Task: estimate the HSE06 result for S on O's site next to Zr on Si's site in alpha-quartz SiO2 (P3221) (net spin 0 μB at charge +2 and 1 μB at charge +1, in a metastable form at charge +1) (remark: it has rearranged away from the named sites).
Answer: mass-weighted displacement ΔQ between the charge states (+2/+1) 12.29 amu^½ Å and largest displacement of an atom between the charge states (+2/+1) 1.10 Å

Task: estimate the harmonic transition-state theory on RPBE//rev-vdW-DF2 result for SiH3N(CH3)2* → SiH2N(CH3)2* + H* on Ni/Si-terminated NiSi(111) with 1.9 Me-amd per nm² (1.54 nm² cell, Me-amd: N,N'-dimethylacetamidinate) (remark: the layer rearranges into a higher form than its reference, and a lower one may exist; an adsorbed state may be short-lived; the search may have missed a lower arrangement of the layer; may be too fast, as any rise to the separated fragments isn't counted; the reactant is unbound in this method, so this means little).
Answer: log10 of the forward rate constant in s⁻¹ (200 °C) 10.2, log10 of the forward rate constant in s⁻¹ (300 °C) 10.7 and log10 of the forward rate constant in s⁻¹ (400 °C) 11.1

Task: estimate the rev-vdW-DF2 result for BH2OC(CF3)(CHC(CF3)(O))(ads) on Ir(100) (remark: a lower, chelated state may have been missed; some starts fell apart, so it may be short-lived).
Answer: shortest bond from adsorbate B to surface Ir 2.18 Å, shortest bond from adsorbate H to surface Ir 1.73 Å, shortest bond from adsorbate O to surface Ir 2.18 Å, shortest bond from adsorbate C to surface Ir 2.10 Å, longest B-H bond length within the adsorbate 1.45 Å and B-O bond length within the adsorbate 1.48 Å

Task: estimate the r2SCAN+rVV10 result for MoF6 on an isolated monolayer of WS2 (molecular adsorption, coverage 0.72 nm⁻²) (remark: the gap nearly closes, so it's sensitive to the cell and method).
Answer: deformation energy of the surface 0.00 eV, deformation energy of the adsorbate 0.00 eV, interaction energy of the deformed adsorbate and surface -0.34 eV and nonlocal dispersion term of the adsorption energy -0.23 eV

Task: estimate the harmonic transition-state theory on rev-vdW-DF2 result for the reaction Rh(MeCp)(chd)* → Rh(cyclo[C(CH2)CHCHCHCH])(chd)* + H* on Rh(111) precovered with 7.6 O per nm² (1.57 nm² cell, chd: 1,3-cyclohexadiene) (remark: this method missed its lab check on clean surfaces' barriers; the layer has a lower arrangement that the search missed; the barrier may be too high, as the path starts above the reactants' lowest state; the layer rearranges into a higher form than its reference, and a lower one may exist; the search may have missed a lower arrangement of the layer; any barrier to entering the layer is left out; may be too fast, as any rise to the separated fragments isn't counted).
Answer: log10 of the reaction probability per collision from the gas (300 °C, if the layer doesn't block it) -1.6

Q: What does r2SCAN-D4/SMD//B3LYP-D4 give for the aqueous cleavage of the Ge-Si bond of Ge(SiH3)2(OH)-SiH3 (a cluster model of SiGe) by F⁻ with NH4⁺ (3 further explicit waters, etchant at 1 mol/L, its parts already together, direct path with no adduct) (remark: this method missed its lab check; the change with temperature is unreliable; rough, as its top isn't a saddle; ωB97M-V's barriers for Ge and SiGe are far above those from measured etch rates)?
A: The log10 of the Eyring rate per bond in s⁻¹ (80 °C, 1 mol/L of preassociated etchant) is -10.2.

Q: What does RPBE ΔSCF on r2SCAN+rVV10 geometries give for a surface Mo atom (bonded to 10 Mo, and to F of the adsorbate; 0.1 Å above the adsorbate-free surface's top heavy atom; one of 4 alike) beside intact adsorbed TaF5 on pristine Mo(110) (θ = 0.89 nm⁻²) (remark: its lab check passed, but had no case like this; partly dissociated, with a bond stretched by over 18%)?
A: The core-level Mo 3d5/2 binding energy (from the Fermi level, calibrated to one measured line) is 227.82 eV and the core-level Mo 3d5/2 binding-energy shift (relative to the substrate's own line) is -0.08 eV.

Task: estimate the dielectric-dependent r2SCAN hybrid on r2SCAN geometries result for B dopant replacing Si at the Frank partial bounding an intrinsic stacking fault in Si (Fd-3m, No. 227) (Burgers vector 1/3⟨111⟩, line along ⟨110⟩, fault plane (111), core structure: 5/7 ring, with every atom fourfold, one defect per 15.4 Å of line) (remark: the same calculation in r2SCAN missed its lab check).
Answer: binding energy to the dislocation (positive if they attract, charge -1) 0.75 eV

Q: What does ωB97M-V//ωB97X-D3(BJ) give for the gas-phase dissociation SeMe(NiPr2)⁻ (in loosely held pieces) → SeMe⁻ + NiPr2 (remark: not checked against measurements)?
A: The dissociation energy at 0 K is 0.48 eV.

Task: estimate the r2SCAN on HSE06 geometries result for a Ti–Na defect pair (Ti(Mg)–Na(Mg)) in rock-salt MgO (charge 0, spin 1/2, about Cs symmetry, nucleus: O with 1 Ti at 2.10 Å and 5 Mg at 2.12 to 2.13 Å, 2.1 Å from the atom with the most spin, mean of 2 alike) (remark: in a test radical the isotropic part was over 25% off the all-electron value).
Answer: isotropic ¹⁷O hyperfine coupling a -2.64 MHz and axial ¹⁷O hyperfine coupling b (A∥ = a + 2b) -3.98 MHz

Q: What does PBEsol give for the band of the Hf-N stretch of N bonded to two C and Hf (mixed with the rock of CH3 bonded to N; symmetric N-C stretch of CH3 bonded to N; one mode per cell) at the reacting site after the step Hf(NMe2)4 → Hf(NMe2)3* + NMe2* on p(2×2) buckled-dimer reconstruction of clean Ge(100) (simulation cell of 1.3 nm²) (remark: not checked against measurements; another conformer than in r2SCAN+rVV10; the product may have lower forms; rough, from few k-points)?
A: The infrared intensity (per cell, summed over both in-plane directions) is 70 km/mol.

Q: What does harmonic transition-state theory on optB88-vdW//rev-vdW-DF2 give for the reaction Al(C2H5)2(EtCp)* → Al(C2H5)2* + (EtCp)* on Al/Ir-terminated IrAl(110) (remark: the same calculation in rev-vdW-DF2 missed its lab check on barriers; an adsorbate's ring lies on the surface, and has nearly left its metal)?
A: The log10 of the forward rate constant in s⁻¹ (200 °C) is 6.5, the log10 of the forward rate constant in s⁻¹ (300 °C) is 7.8 and the log10 of the forward rate constant in s⁻¹ (400 °C) is 8.6.